When rock-salt CdO(001) (9.4 Å film) is calculated with PBEsol, the mean distance to the nearest neighbour is 2.344 Å, the distance between the film's outermost nuclei is 7.062 Å and the shortest distance between two atoms is 2.337 Å. When the (11-20) surface of AgAl (P-6m2) (5.8 Å film) is calculated with PBEsol, the mean distance to the nearest neighbour is 2.646 Å, the distance between the film's outermost nuclei is 4.042 Å and the shortest distance between two atoms is 2.644 Å. We ran PBE+D3(BJ) on a two-dimensional (2D) nanosheet of Hf2SSe3 (No. 12) (2 layers) and found that its mean distance to the nearest neighbour is 2.614 Å, its height between the outermost atoms is 9.298 Å and its mean spacing of the layers is 6.067 Å. We ran PBEsol on Al3Ga2Sb5(100) (No. 5) (9.7 Å film) and found that its mean distance to the nearest neighbour is 2.682 Å, its distance between the film's outermost nuclei is 8.444 Å and its shortest distance between two atoms is 2.641 Å. We ran rev-vdW-DF2 on a sheet of BP (Fmm2) (3 layers) and found that its mean distance to the nearest neighbour is 1.855 Å, its height between the outermost atoms is 7.228 Å and its mean spacing of the layers is 3.608 Å. We ran PBE on the (100) surface of Si3CGe2 (Imm2) (7.3 Å film) and found that its mean distance to the nearest neighbour is 2.041 Å, its distance between the film's outermost nuclei is 6.198 Å and its shortest distance between two atoms is 1.803 Å. We ran PBEsol on the (001) surface of Fe (Fm-3m) (3.4 Å film) and found that its mean distance to the nearest neighbour is 2.419 Å, its distance between the film's outermost nuclei is 1.879 Å and its shortest distance between two atoms is 2.419 Å. When t-Te(0001) (9.9 Å film) is calculated with PBEsol (remark: doubtful), the mean distance to the nearest neighbour is 2.804 Å and the shortest distance between two atoms is 2.730 Å. When beta-MoB(001) (No. 63) (6.1 Å film) is calculated with PBEsol, the mean distance to the nearest neighbour is 2.023 Å, the distance between the film's outermost nuclei is 4.532 Å and the shortest distance between two atoms is 1.796 Å. When t-ZrO2(100) (3.6 Å film) is calculated with PBE, the mean distance to the nearest neighbour is 1.995 Å, the distance between the film's outermost nuclei is 1.892 Å and the shortest distance between two atoms is 1.994 Å. We ran PBEsol on alpha-V2O5(010) (11.6 Å film) and found that its mean distance to the nearest neighbour is 1.692 Å, its distance between the film's outermost nuclei is 10.12 Å and its shortest distance between two atoms is 1.583 Å. When a two-dimensional (2D) nanosheet of GaInSe2 (No. 156) (4 layers) is calculated with PBE+D3(BJ), the mean distance to the nearest neighbour is 2.571 Å, the height between the outermost atoms is 29.53 Å and the mean spacing of the layers is 8.136 Å. We ran PBEsol on Mn3Ge(0001) (No. 194) (8.2 Å film) and found that its mean distance to the nearest neighbour is 2.463 Å, its distance between the film's outermost nuclei is 6.505 Å and its shortest distance between two atoms is 2.439 Å. We ran r²SCAN on Cd2SeTe(100) (No. 129) (6.3 Å film) and found that its mean distance to the nearest neighbour is 2.733 Å, its distance between the film's outermost nuclei is 4.421 Å and its shortest distance between two atoms is 2.606 Å. We ran r²SCAN on Ba2N(11-20) (No. 166) (7.8 Å film) and found that its mean distance to the nearest neighbour is 2.512 Å, its distance between the film's outermost nuclei is 6.440 Å and its shortest distance between two atoms is 2.500 Å. When a two-dimensional (2D) nanosheet of h-GaTe (1 layer) is calculated with r²SCAN+D3(BJ), the mean distance to the nearest neighbour is 2.546 Å, the height between the outermost atoms is 4.951 Å and the lattice constant a is 4.067 Å. When Al3Co(111) (No. 221) (6.5 Å film) is calculated with PBEsol, the mean distance to the nearest neighbour is 2.582 Å, the distance between the film's outermost nuclei is 4.566 Å and the shortest distance between two atoms is 2.512 Å. When the (100) surface of Sc4AlN5 (C2/m) (9.0 Å film) is calculated with PBEsol, the mean distance to the nearest neighbour is 2.038 Å, the distance between the film's outermost nuclei is 7.695 Å and the shortest distance between two atoms is 1.877 Å. When a slab model of the (110) surface of PtNi (about 8 Å thick ({100} on the underlying cubic axes), with Al for the outermost Pt) is calculated with PBEsol, the mean distance to the nearest neighbour is 2.494 Å, the height between the outermost atoms is 5.431 Å and the distance from a replaced site to the nearest atom of the rest of the film is 2.499 Å. When zircon-type CrCaO4(110) (13.0 Å film) is calculated with PBE (remark: doubtful), the mean distance to the nearest neighbour is 1.774 Å, the distance between the film's outermost nuclei is 12.30 Å and the shortest distance between two atoms is 1.639 Å. We ran PBE on the (010) surface of SnGe2N4 (P21/m) (4.8 Å film) and found that its mean distance to the nearest neighbour is 1.858 Å, its distance between the film's outermost nuclei is 3.960 Å and its shortest distance between two atoms is 1.762 Å. We ran PBEsol on Al3InAs4(010) (No. 8) (10.2 Å film) and found that its mean distance to the nearest neighbour is 2.459 Å, its distance between the film's outermost nuclei is 8.853 Å and its shortest distance between two atoms is 2.405 Å. When CrNaS2(11-20) (No. 164) (7.0 Å film) is calculated with PBEsol, the mean distance to the nearest neighbour is 2.404 Å, the distance between the film's outermost nuclei is 5.385 Å and the shortest distance between two atoms is 2.249 Å. We ran PBEsol on L11 CuNi(10-10) (4.3 Å film) and found that its mean distance to the nearest neighbour is 2.369 Å, its distance between the film's outermost nuclei is 3.369 Å and its shortest distance between two atoms is 2.338 Å.